formula, symmetry, case, method, remark, result
a-InGaZnO (In:Ga:Zn = 4:1:1), -, "In atom (with a share of the trapped electrons; neighbours O at 2.16, 2.18, 2.19 and 2.27 Å; nearest metal In at 2.83 Å; 2.3 Å from the defect) at an O vacancy holding one H (charge -1; as H on metal; the missing O was bonded to 3 In and 1 Zn; nearest metals In at 1.9 Å, Zn at 2.2 Å, In at 2.3 Å, In at 2.5 Å and Ga at 3.2 Å)", r2SCAN meta-GGA, "such values missed their lab check, which had only other elements; a learned potential made the glass; it may ionize in a larger cell; metals trap two of the electrons, and in HSE06 such forms are almost never as stable as charge +1", ¹¹⁵In quadrupole coupling C_Q (eQV_zz/h) -256 MHz; quadrupolar asymmetry parameter η_Q 0.79
Zn at the Ru(0001)/bilayer graphene coincidence interface, -, "solute on the most compressed Ru site, 0.82 nm² per solute atom, 13:16 surface-cell match, 13.9° rotation, graphene strain -1% and -1%", r²SCAN+rVV10, "not checked against measurements; an idealized interface, with no sites tried inside the graphene", impurity segregation energy with respect to the substitutional position in bulk Ru (negative = attractive) -0.70 eV
corundum (aluminum(III) oxide), -, "La atom occupying an Al lattice site adjacent to interstitial H (La_{Al}–H_{i}), charge 0, spin 1/2, about C1 symmetry, nucleus: Al with 6 O at 1.86 to 1.98 Å and 1 H at 1.90 Å, 1.9 Å from the atom with the most spin", r²SCAN on HSE06 geometries, this charge is never the stable one, ²⁷Al quadrupolar coupling constant 2.15 MHz; spin density integrated over the atom's Voronoi cell 0.002 electrons
AlHF(ads) → AlF(ads) + H(ads) on the Pt(111) surface, -, -, optB88-vdW//rev-vdW-DF2, this method puts whole depositions too far uphill, ΔE_rxn (species adsorbed separately) -1.31 eV
tungsten silicide (WSi2), "I4/mmm, no. 139", "free-standing 3.12 nm thick (001) film, slab of 24 atomic planes cleaved to leave Si 1.29 Å above the underlying W plane on each face, conduction along [010] at 300 K", r2SCAN meta-GGA, not checked against measurements, ballistic conductance per unit width 8.01 G₀/nm; ballistic conductance per unit area 0.199 ×10¹⁵ S/m²; ballistic G/A as a fraction of the bulk value 1.54; σ/σ_bulk in the constant relaxation time approximation with τ = τ_bulk 1.26
hafnium zirconate (HfZrO4), "Pc, no. 7", "Mg atom occupying a Hf lattice site adjacent to a Ta atom occupying a Hf lattice site (MgHf–TaHf), polar orthorhombic phase, Hf and Zr in alternate (001) planes, charge -1, atom: Ta with 7 O at 1.87 to 2.25 Å, part of the defect", r2SCAN meta-GGA, -, ground-state partial charge on tantalum from Bader analysis 2.91 e
a shorted capacitor of wurtzite Al0.75Y0.25N (0001) between Zr-ended ZrN(111) electrodes, -, "8 cation planes thick, ordered alloy with zigzag chains of the rarer cation, rock-salt ZrN strained to fit the film, abrupt single-domain model", PBEsol on r²SCAN+rVV10 geometries, "the same calculation in HSE06 missed its lab check; carriers spilled into the film in r2SCAN+rVV10, so barriers and fields reflect a pinned band edge, not the interface", electron barrier height for polarization directed away from the interface -0.55 eV; Φ_n (P pointing toward the interface) 0.99 eV; hole Schottky barrier height with polarization pointing away from the interface 3.27 eV; hole Schottky barrier height with polarization pointing toward the interface 1.72 eV
Mo, Im-3m, "O-S pair (interstitial O and S on Mo's site), 108-site supercell", PBEsol on rescaled r²SCAN geometries, "not checked against measurements; the interaction reaches far, so further shells and periodic images may matter; only an order of magnitude, with no vibrational entropy", "base-10 logarithm of the mass-action constant for pair formation at 100 °C (dilute solution, concentrations per host atom) 22.3; base-10 logarithm of the mass-action constant for pair formation at 400 °C (dilute solution, concentrations per host atom) 12.1"
polar orthorhombic (Pca21) HfO2 with N on 3.12% of the anion sites and compensating vacancies on 1.56% of the O sites, -, "(001) film at -2% biaxial strain, Hf32O61N2 cell, uniform polarization reversal with oxygen crossing the cation planes, through Pbcm", HSE06 on r²SCAN+rVV10 geometries, not checked against measurements, polarization switching barrier 174.9 meV per formula unit
"aqueous conversion of [MoO3(HPO4)]²⁻ (tetrahedral, singlet, ligand bound by 1 phosphoryl O, protonated at phosphoryl O) to [MoO2(PO4)(OH)(H2O)]²⁻ (octahedral, singlet, ligand bound by 2 phosphoryl O)", -, "balanced by liquid water; ligand, in any protonation state: phosphate", LC-ωPBE-D3(BJ)/SMD//B3LYP-D4 with no outer waters, not checked against measurements, ΔG°(25 °C) 17.6 kJ/mol
C, Fd-3m, "Be on C's site next to Be on C's site, in its lowest form at each charge", HSE06 hybrid DFT, -, "ΔV_rel (q = -2, E_F = E_V) 7.6 Å3; relaxation volume for q = -2, E_F at the CBM 5.9 Å3; gradient of formation energy against tensile biaxial strain, (001) plane, charge -2, p-type limit (E_F at VBM) -391 meV/%; rate of change of the formation energy with uniaxial-stress tensile strain along [110], q = -2, Fermi energy at the valence band edge, lowest value over orientations -278 meV/%; formation energy change per unit tensile strain under [110] uniaxial stress, highest value over orientations, q = -2, E_F at the valence band maximum -109 meV/%"
RuAl, Pm-3m, "randomly placed Si atoms on Al sites, 25.0 per 100 lattice sites, or 50% of the Al sites", DFT (PBEsol), -, N(E_F) 0.44 states/(eV atom)